With revPBE, we obtain for the (010) surface of MgLa2TiO6 (P21/c) (8.4 Å film) an E<sub>vac</sub> − E<sub>CBM</sub> of 2.53 eV.

With PBEsol, we obtain for neutral interstitial hydrogen in wurtzite boron nitride (36-atom cell) a total spin magnetic moment of the cell of 1 μ_B and a maximum local spin moment of 0.338 μ_B.

Calculations on C16 FeZr<sub>2</sub> with SevenNet-0 (machine-learned potential) yield a formation enthalpy of -0.15 eV/atom.

With PBE+D3(BJ), we obtain for a neutral vacancy on the selenium sublattice (site 1 of 3) in Nb<sub>2</sub>Se<sub>3</sub>Te (P3m1, trigonal) (under +1% of biaxial strain in the (0001) plane, 24-atom cell, from the pure elements) an E<sub>form</sub> of 2.70 eV.